DFT results

| Crystal | Space group | Method | Remark | Result |
|---|---|---|---|---|
| Y2Hf2N3 | R-3m, no. 166 | r²SCAN | - | max. atomic moment 0.13 μB; magnetization 0.00 T; abs(P(EF)) 0.00 % |
| Y2GaCrO6 | P21/c, no. 14 | r²SCAN | - | max. atomic moment 2.39 μB; magnetization 0.32 T; ferromagnetic stabilization energy relative to the lowest competing magnetic order 1 meV per magnetic atom |
| Mn2V3O8 | C2/m, no. 12 | r²SCAN | - | max. atomic moment 4.03 μB; magnetization 0.00 T; ferromagnetic stabilization energy relative to the lowest competing magnetic order -5 meV per magnetic atom |
| Tb2MnIr3 | P63/mmc, no. 194 | r²SCAN | 4f moments left out | max. atomic moment 3.49 μB; magnetization 0.00 T; abs(P(EF)) 0.00 %; ferromagnetic stabilization energy relative to the lowest competing magnetic order -86 meV per magnetic atom |
| Y6MnBi2 | P-62m, no. 189 | r2SCAN+rVV10 | - | max. atomic moment 3.90 μB; magnetization 0.06 T; abs(P(EF)) 26 %; ferromagnetic stabilization energy relative to the lowest competing magnetic order 119 meV per magnetic atom |
| ZrFeSi | Pnma, no. 62 | r²SCAN | - | max. atomic moment 2.35 μB; magnetization 0.51 T; abs(P(EF)) 44 %; ferromagnetic stabilization energy relative to the lowest competing magnetic order 26 meV per magnetic atom |
| Si31O60(AsO4) | C2, no. 5 | r²SCAN | the magnetic order is undecided | max. atomic moment 0.22 μB; magnetization 0.01 T |
| Hf2Co2Zn | Immm, no. 71 | r²SCAN | the magnetic order is undecided | max. atomic moment 0.84 μB; magnetization 0.00 T; abs(P(EF)) 0.00 %; ferromagnetic stabilization energy relative to the lowest competing magnetic order -4 meV per magnetic atom |
| ErUN2 | P4/mmm | r²SCAN | 4f moments left out | max. atomic moment 1.46 μB; magnetization 0.00 T; abs(P(EF)) 0.00 %; ferromagnetic stabilization energy relative to the lowest competing magnetic order -59 meV per magnetic atom |
| Sc3MgC | Pm-3m, no. 221 | r²SCAN | - | max. atomic moment 0.15 μB; magnetization 0.12 T; abs(P(EF)) 27 %; ferromagnetic stabilization energy relative to the lowest competing magnetic order 12 meV per magnetic atom |
| BaVWO6 | C2/c, no. 15 | r2SCAN+U | the magnetic order is undecided | max. atomic moment 0.80 μB; magnetization 0.09 T; ferromagnetic stabilization energy relative to the lowest competing magnetic order 0.0 meV per magnetic atom |
| Sc4AgIn3 | P4/mmm, no. 123 | r²SCAN | the magnetic order is undecided | max. atomic moment 0.35 μB; magnetization 0.00 T; abs(P(EF)) 0.00 % |